Task: estimate the ωB97X-D3(BJ) result for gaseous ZrH2⁺ (doublet, cation of: zirconium dihydride).
Answer: center-to-ligand Zr-H separation 1.799 Å and angle between two Zr–H bonds 113 deg

Q: What does ωB97X-D3(BJ) give for gaseous ZrH⁺ (triplet, cation of: zirconium monohydride)?
A: The Zr-H internuclear distance is 1.815 Å.

Task: estimate the ωB97X-D3(BJ) result for gaseous ZrH2Cl⁻ (triplet, anion of: chlorodihydridozirconium) (remark: a ground state's spin is unsure).
Answer: center-to-ligand Zr-H separation 1.959 Å, Zr-Cl internuclear distance 2.456 Å, θ(Cl–Zr–H) 126 deg and angle between two Zr–H bonds 107 deg

Task: estimate the ωB97X-D3(BJ) result for gaseous ZrH2Cl⁺ (singlet, cation of: chlorodihydridozirconium).
Answer: center-to-ligand Zr-H separation 1.786 Å, Zr-Cl internuclear distance 2.223 Å, θ(Cl–Zr–H) 101 deg and angle between two Zr–H bonds 107 deg

Q: What does ωB97X-D3(BJ) give for gaseous ZrHCl⁻ (doublet, anion of: chlorohydridozirconium)?
A: The Zr-H internuclear distance is 1.943 Å, the Zr-Cl internuclear distance is 2.432 Å and the θ(Cl–Zr–H) is 153 deg.

Q: What does ωB97X-D3(BJ) give for gaseous ZrH2F2 (name: difluorodihydridozirconium)?
A: The center-to-ligand Zr-H separation is 1.849 Å, the center-to-ligand Zr-F separation is 1.890 Å, the angle between two Zr–F bonds is 113 deg, the θ_min(F–Zr–H) is 108 deg, the largest F–Zr–H bond angle is 109 deg and the angle between two Zr–H bonds is 110 deg.

Task: estimate the ωB97X-D3(BJ) result for gaseous ZrHF2⁺ (singlet, cation of: difluorohydridozirconium).
Answer: Zr-H internuclear distance 1.791 Å, center-to-ligand Zr-F separation 1.833 Å, angle between two Zr–F bonds 110 deg and θ(F–Zr–H) 105 deg